When cubic TiTaMoRh (F-43m) is calculated with PET-OMAD-S (machine-learned potential), the bulk modulus is 207 GPa.
We ran DFT-HSE06 on 15R-SiC (under biaxial strain of +1.6% in the (11-20) plane) and found that its calculated band gap is 2.68 eV. In experiments on unstrained SiC (15R, R3m), the band gap is 3.0 eV (indirect).
We ran TASK on monoclinic GaAlB<sub>2</sub>N<sub>4</sub> (Cm) and found that its electron effective mass is 0.43 m_e.
When monoclinic Au<sub>3</sub>Al<sub>2</sub>GaSe<sub>6</sub> (C2/m) is calculated with PET-OMat-S (machine-learned potential) (remark: doubtful: the cells may differ in a second way, such as a distortion that only some of them made, so their differences needn't come from the stated change), the energy of mixing from AuAlSe2 and AuGaSe2 in the R-3m structure is 0.674 meV/atom.
We ran BLYP on orthorhombic RuPtAgAl<sub>3</sub> (Amm2) (keeping the RuPtCuAl<sub>3</sub> lattice) and found that its density of states within about 0.2 eV of the Fermi level is 0.485 states/eV per atom.
We ran DFT-PBEsol on trigonal TaNbSi<sub>3</sub>C<sub>5</sub> (P3m1) (pressure: 6 GPa) (remark: doubtful: the average over energy may be far from the value at the Fermi level itself, and can even change the other way) and found that its density of states within about 0.2 eV of the Fermi level is 0.355 states/eV per atom.
When orthorhombic IrAl<sub>7</sub> (Cmmm) is calculated with HSE12, the calculated band gap is 0.00 eV.
When monoclinic TeSe<sub>2</sub> (C2) (under biaxial strain of -0.75% in the (010) plane) is calculated with DFT (LDA) (remark: doubtful: it relaxed to a cell whose proportions differ from the given one's by over 8%), the calculated smallest direct gap is 0.080 eV.
When tetragonal CaAg<sub>2</sub>Se<sub>4</sub> (I4<sub>1</sub>/a) is calculated with WC, the formation energy is -0.50 eV/atom.
When hexagonal BaBi (P-6m2) is calculated with PET-OMAD-S (machine-learned potential), the bulk modulus is 26 GPa.
When tetragonal AlGaTe<sub>5</sub> (I-4) is calculated with DFT-r2SCAN, the density is 5.279 g/cm³, the mean distance to the nearest neighbour is 2.706 Å, the lattice constant a is 8.175 Å, the lattice constant c is 6.917 Å, the mean distance from Ga to its 4 nearest neighbours is 2.650 Å and the mean distance from Al to its 4 nearest neighbours is 2.650 Å.
We ran DFT-HSE06 on monoclinic AlScN<sub>2</sub> (C2/m) and found that its volume is 9.9 Å³/atom.
When La2Sc3P4As (Imm2) (+0.8% biaxial strain in the (010) plane) is calculated with CHGNet 0.3.0 (machine-learned potential), the volume is 23.2 Å³/atom.
We ran rVV10 on trigonal TiMnTe<sub>4</sub> (P-3m1) and found that its density of states within about 0.2 eV of the Fermi level is 0.627 states/eV per atom, its spin polarisation near the Fermi level is -13.68 %, its shear modulus (Hill average) is 16.95 GPa, its Young's modulus (Hill average) is 43.33 GPa, its elastic constant C11 is 71.05 GPa and its elastic constant C12 is 16.11 GPa.
When tetragonal YInCu (I4mm) is calculated with PET-OMAD-S (machine-learned potential), the volume is 20.4 Å³/atom.
When monoclinic Cu<sub>2</sub>MgGeSSe<sub>3</sub> (Cm) (pressure: 2 GPa) is calculated with DFT-r2SCAN, the lattice constant a is 7.911 Å, the lattice constant b is 7.922 Å, the lattice constant c is 6.666 Å, the density is 4.847 g/cm³, the mean distance to the nearest neighbour is 2.321 Å and the mean distance from the Mg site to its 4 nearest neighbours is 2.532 Å.
We ran WC on tetragonal Ca<sub>2</sub>MgNP (P4/mmm) and found that its calculated band gap is 0.00 eV.
When orthorhombic BaGeF<sub>4</sub> (Amm2) is calculated with PET-MAD-S 1.6 (machine-learned potential), the volume is 18.1 Å³/atom.
When Ge5S2Se2Te (R3m) is calculated with DFT-PBEsol (remark: doubtful: it relaxed to a cell whose proportions differ from the given one's by over 8%), the hole mass (harmonic mean over directions) is 0.289 m_e.
We ran DFT-r2SCAN on monoclinic Be<sub>2</sub>Ge<sub>2</sub>PAs<sub>3</sub> (C2) and found that its formation energy is -0.27 eV/atom.
When orthorhombic Al<sub>2</sub>NP (Pmc2<sub>1</sub>) is calculated with SevenNet-l3i5+D3(BJ) (machine-learned potential), the volume is 14.2 Å³/atom.
We ran DFT-r2SCAN on tetragonal ZrRuCoSi<sub>2</sub> (I-4m2) and found that its resistivity from phonons at 300 K (in the basal plane) is 24.29 μΩ cm, its resistivity from phonons at 300 K (along c) is 11.32 μΩ cm, its electron-phonon coupling constant λ is 0.280 and its electrons' mean free path at 300 K is 8.279 nm.
When BaPtSn3 (I4mm) (on the lattice of BaPtGe3) is calculated with DFT-r2SCAN, the density of states within about 0.2 eV of the Fermi level is 0.267 states/eV per atom, the Drude plasma energy (mean over directions) is 4.804 eV, the Drude plasma energy (in the basal plane) is 5.054 eV, the Drude plasma energy (along c) is 4.258 eV, the resistivity times mean free path, ρλ (mean over directions) is 18.43 10⁻¹⁶ Ω m² and the resistivity times mean free path, ρλ (in the basal plane) is 17.13 10⁻¹⁶ Ω m².
When trigonal GaIn<sub>2</sub>Sb<sub>3</sub> (P3m1) is calculated with DFT-PBEsol, the density of states within about 0.2 eV of the Fermi level is 0.043 states/eV per atom, the shear modulus (Hill average) is 22.70 GPa, the Young's modulus (Hill average) is 58.31 GPa, the elastic constant C11 is 78.26 GPa, the elastic constant C12 is 29.57 GPa and the elastic constant C13 is 25.78 GPa.